First-principles data

Q: What does PBE give for YScTa2O8 in P2?
A: The CBM effective mass is 2.50 m_0.

Q: What does LDA give for L12 PtNi3 in Pm-3m?
A: The net magnetic moment μ is 0.53 μ_B/atom.
When PtNi3 (Pm-3m) is measured, the saturation moment per atom is 0.415 μB (Cu3Au type, 0 K, ordered state).